| crystal | symmetry | system | theory | remark | result |
|---|---|---|---|---|---|
| hexagonal La₅MgIn₃ | P6₃/mcm | (101̄0) face | r²SCAN | on (10−10), next to La | barrier to splitting adsorbed H2O in r2SCAN 0.16 eV; transition-state energy for splitting H2O in r2SCAN -0.687 eV |
| Ag2Ga | P-62m | (11-21) surface | r²SCAN | on the AgGa side of (11−21), O next to Ag, H to Ga | barrier to splitting adsorbed H2O in r2SCAN 1.23 eV; barrier to splitting gaseous H2O in r2SCAN 0.93 eV; transition-state energy for splitting H2O in r2SCAN 0.932 eV |
| rhombohedral InGe₆Se₈ | R3̄ | (0001) face | r²SCAN | on (0001), O next to Ge, H to Se | barrier to splitting adsorbed H2O in r2SCAN 0.97 eV; barrier to splitting gaseous H2O in r2SCAN 0.71 eV |
| orthorhombic NbMnB₃ | Cmcm | (150) face | r²SCAN | on (150), O next to Mn, H to B and Mn | barrier to splitting adsorbed H2O in r2SCAN 0.52 eV; energy of H2O's fragments side by side in r2SCAN -1.56 eV; transition-state energy for splitting H2O in r2SCAN -0.227 eV |
| orthorhombic Ni₄Pb₃Sn | Pmmn | (001) face | r²SCAN | on (001), nearest to Ni | barrier to splitting adsorbed H2O in r2SCAN 0.85 eV; barrier to splitting gaseous H2O in r2SCAN 0.62 eV; transition-state energy for splitting H2O in r2SCAN 0.617 eV |
| Cu2Au | Cmcm | (010) surface | r²SCAN | on (010), O next to Au and Cu, H to Au | barrier to splitting adsorbed H2O in r2SCAN 1.45 eV; barrier to splitting gaseous H2O in r2SCAN 1.13 eV; transition-state energy for splitting H2O in r2SCAN 1.133 eV |
| tetragonal HfNbSn | I4/mmm | (001) face | r²SCAN | on (001), O next to Hf, H to Hf and Sn | barrier to splitting adsorbed H2O in r2SCAN 0.89 eV; barrier to splitting gaseous H2O in r2SCAN 0.02 eV; transition-state energy for splitting H2O in r2SCAN 0.023 eV |
| L12 Cu₃Au | Pm3̄m | (111) face | r²SCAN | on (111), O next to Cu, H to Au and Cu | barrier to splitting adsorbed H2O in r2SCAN 1.16 eV; barrier to splitting gaseous H2O in r2SCAN 0.85 eV; transition-state energy for splitting H2O in r2SCAN 0.851 eV |
| tetragonal HfMn₂Ga₅ | I4/mmm | (114) face | r²SCAN | on (114), O next to Hf, H to Ga and Hf | barrier to splitting adsorbed H2O in r2SCAN 0.84 eV; barrier to splitting gaseous H2O in r2SCAN 0.07 eV; energy of H2O's fragments side by side in r2SCAN -0.95 eV; transition-state energy for splitting H2O in r2SCAN 0.072 eV |
| orthorhombic HfTi₂AlN | Cmcm | (130) face | r²SCAN | on (130), O nearest to Hf, H to Al | barrier to splitting adsorbed H2O in r2SCAN 0.11 eV; transition-state energy for splitting H2O in r2SCAN -0.82 eV |
| Ac2Ir3Sn5 | Ibam | (010) surface | r²SCAN | on (010), O next to Ac, H to Ac and Ir | barrier to splitting adsorbed H2O in r2SCAN 0.46 eV; transition-state energy for splitting H2O in r2SCAN -0.306 eV |
| tetragonal Fe₅Ir₄ | I4/mmm | (301) face | r²SCAN | on (301), O next to Fe, H to Ir | barrier to splitting adsorbed H2O in r2SCAN 0.63 eV; barrier to splitting gaseous H2O in r2SCAN 0.04 eV; energy of H2O's fragments side by side in r2SCAN -1.56 eV; transition-state energy for splitting H2O in r2SCAN 0.043 eV |
| Ti3Ta2MoB4 | P2/m | (012) surface | r²SCAN | on (012), O next to Ta and Ti, H to B and Ta | barrier to splitting adsorbed H2O in r2SCAN 0.11 eV; transition-state energy for splitting H2O in r2SCAN -1.059 eV |
| orthorhombic ScCoSi₃ | Cmmm | (131) face | r²SCAN | on (131), O next to Sc, H to Co and Sc | barrier to splitting adsorbed H2O in r2SCAN 0.43 eV; transition-state energy for splitting H2O in r2SCAN -0.39 eV |
| tetragonal W₂Ga₅ | P4/mbm | (201) face | r²SCAN | on the Ga side of (201), O next to W, H to Ga and W | barrier to splitting adsorbed H2O in r2SCAN 0.93 eV; barrier to splitting gaseous H2O in r2SCAN 0.16 eV; energy of H2O's fragments side by side in r2SCAN -0.82 eV; transition-state energy for splitting H2O in r2SCAN 0.164 eV |
| rhombohedral MgZr₂ | R3̄m | (0001) face | r²SCAN | on the Zr side of (0001), next to Zr | barrier to splitting adsorbed H2O in r2SCAN 0.14 eV; energy of H2O's fragments side by side in r2SCAN -3.93 eV; transition-state energy for splitting H2O in r2SCAN -0.676 eV |
| marcasite-type RuN₂ | - | (101) face | r²SCAN | on (101), O next to Ru, H to N and Ru | barrier to splitting adsorbed H2O in r2SCAN 0.76 eV; barrier to splitting gaseous H2O in r2SCAN 0.05 eV; transition-state energy for splitting H2O in r2SCAN 0.05 eV |
| TiCoSi | Pnma | (101) surface | r²SCAN | on (101), O next to Ti, H to Co and Ti | barrier to splitting adsorbed H2O in r2SCAN 0.17 eV; transition-state energy for splitting H2O in r2SCAN -0.901 eV |
| cubic Nb₃Mo | Fm3̄m | (110) face | r²SCAN | on (110), next to Nb | barrier to splitting adsorbed H2O in r2SCAN 0.22 eV; energy of H2O's fragments side by side in r2SCAN -2.23 eV; transition-state energy for splitting H2O in r2SCAN -0.464 eV |
| tetragonal ZrTaN | P4/nmm | (001) face | r²SCAN | on (001), O next to Zr, H to N and Zr | barrier to splitting adsorbed H2O in r2SCAN 0.19 eV; transition-state energy for splitting H2O in r2SCAN -0.495 eV |
| Ti₂GaC MAX phase | - | (101̄0) face | r²SCAN | on (10−10), O next to Ti, H to Ga and Ti | barrier to splitting adsorbed H2O in r2SCAN 0.35 eV; transition-state energy for splitting H2O in r2SCAN -0.544 eV; energy of H2O's fragments side by side in r2SCAN -2.32 eV |
| tetragonal MgZr₃Zn₄ | I4/mmm | (100) face | r²SCAN | on (100), next to Zr | barrier to splitting adsorbed H2O in r2SCAN 0.47 eV; transition-state energy for splitting H2O in r2SCAN -0.486 eV |
| hexagonal Nb₂Co₃Ge | P6₃/mmc | (112̄2) face | r²SCAN | on (11−22), O next to Nb, H to Co and Nb | barrier to splitting adsorbed H2O in r2SCAN 0.45 eV; transition-state energy for splitting H2O in r2SCAN -0.545 eV |
| hexagonal ErAgSn | P6₃mc | (101̄2) face | r²SCAN | on the Sn side of (10−12), O next to Er, H to Er and Sn | barrier to splitting adsorbed H2O in r2SCAN 0.25 eV; energy of H2O's fragments side by side in r2SCAN -2.60 eV; transition-state energy for splitting H2O in r2SCAN -0.89 eV |
| Hf2Ni2Pd | P4/mbm | (001) surface | r²SCAN | on the Hf side of (001), nearest to Hf | barrier to splitting adsorbed H2O in r2SCAN 0.22 eV |
| monoclinic NpRuGa₂ | P2₁/m | (120) face | r²SCAN | on (120), O next to Np, H to Np and Ru | barrier to splitting adsorbed H2O in r2SCAN 0.51 eV; energy of H2O's fragments side by side in r2SCAN -1.41 eV; transition-state energy for splitting H2O in r2SCAN -0.344 eV |
| tetragonal Ni₅Rh₄ | I4/mmm | (301) face | r²SCAN | on (301), O next to Ni and Rh, H to Rh | barrier to splitting adsorbed H2O in r2SCAN 0.88 eV; barrier to splitting gaseous H2O in r2SCAN 0.38 eV; transition-state energy for splitting H2O in r2SCAN 0.379 eV |
| orthorhombic Li₃Cu₁₃ | Amm2 | (111) face | r²SCAN | on the LiCu3 side of (111), O next to Li, H to Cu and Li | barrier to splitting adsorbed H2O in r2SCAN 0.36 eV; transition-state energy for splitting H2O in r2SCAN -0.498 eV |
| monoclinic Ni₃PtSi₄ | P2₁/m | (012) face | r²SCAN | on (012), O next to Si, H to Pt | barrier to splitting adsorbed H2O in r2SCAN 0.33 eV; transition-state energy for splitting H2O in r2SCAN -0.354 eV |
| Ta4WGeB2 | I4/mcm | (001) surface | r²SCAN | on the Ta side of (001), next to Ta | barrier to splitting adsorbed H2O in r2SCAN 0.09 eV; energy of H2O's fragments side by side in r2SCAN -3.50 eV; transition-state energy for splitting H2O in r2SCAN -0.889 eV |
| orthorhombic Hf₂Cu₂Ga₃ | Cmcm | (112) face | r²SCAN | on (112), O next to Hf, H to Ga and Hf | barrier to splitting adsorbed H2O in r2SCAN 0.57 eV; energy of H2O's fragments side by side in r2SCAN -2.14 eV; transition-state energy for splitting H2O in r2SCAN -0.548 eV |
| tetragonal HfZr₅Si₄ | P4/m | (211) face | r²SCAN | on (211), O next to Zr, H to Si and Zr | barrier to splitting adsorbed H2O in r2SCAN 0.13 eV; energy of H2O's fragments side by side in r2SCAN -2.77 eV; transition-state energy for splitting H2O in r2SCAN -1.167 eV |